Simulation summary

hydroxylated α-cristobalite SiO2(101) with 4.9 single silanols per nm², reaction O-Ni(acac)* + H2O + H2O → O-Ni(OH)* + Hacac + H2O (co-reactant's ligand exchange; following O-H* + Ni(acac)2 → O-Ni(acac)* + Hacac; the grafted Ni is bonded to one O and one OH of the surface), 1.63 nm² cell
functional: r2SCAN+rVV10
remark: not checked against measurements
ΔE_coads, both molecules before reaction, negative means bound: -1.73 eV
reaction energy from separated reactants to separated products: 1.19 eV
ΔE_rxn from the separated reactants to the adsorbed products, prior to desorption: -0.91 eV
total desorption energy of the two gaseous products: 2.10 eV